DFT results

Task: estimate the RPBE result for V migration by the vacancy mechanism in Mo [Im-3m] (path: the lowest for long-range travel, on Mo's site, paired with a vacancy of Mo) (remark: a rival form or path lies close; the same calculation in PBEsol missed its lab check).
Answer: pressure derivative of the migration barrier, dE_m/dP 1.2 Å³, minimum ∂Em/∂ε_biax over orientations, (110) plane, tensile strain positive -53 meV/%, maximum ∂Em/∂ε_biax over orientations, (110) plane, tensile strain positive 11 meV/% and change in migration barrier per unit tensile strain, uniaxial stress along [100] -9 meV/%

Task: estimate the ωB97X-D3(BJ) result for gaseous FeCpMe(CO)⁺ (quartet, cation of: carbonyl(cyclopentadienyl)(methyl)iron) (remark: a ground state's spin is unsure).
Answer: net Hirshfeld spin population (α − β) on Me -0.04 and Hirshfeld spin density on the CO ligand 0.03

Task: estimate the PBEsol ΔSCF on r2SCAN+rVV10 geometries result for a C atom (in C9H24N3Zr; bonded to 3 H and N; C-N 1.45 Å) of reacted Zr(NEtMe)4 (split into C9H24N3Zr (on O and Si) and C3H8N (on Si)) on dehydrated amorphous SiO₂ surface exposing strained silicon atoms and bearing 1.4 free OH groups per square nanometer (coverage 0.69 per nm²) (remark: not checked against measurements; one small patch, and a learned potential made the glass; the surface is metastable, as it has a lower form; other products may be lower).
Answer: C 1s core-level shift (CLS) referenced to C bonded to 3 H and N in a free Zr(NMeEt)4 molecule -0.62 eV

Q: What does DFT-r2SCAN give for the point defect Sn_Ga in monoclinic gallium(III) oxide (in its lowest form at each charge) (remark: not checked against measurements)?
A: The minimum principal component of the elastic dipole tensor, charge state +1, Fermi level at the valence band maximum (positive for expansion) is 5.8 eV, the second-largest principal value of the elastic dipole tensor Pij at q = +1 with the Fermi level at the valence band edge (positive sign for expansion) is 7.6 eV and the largest elastic dipole eigenvalue at charge +1, Fermi energy at the valence-band maximum (positive if the lattice expands) is 8.4 eV.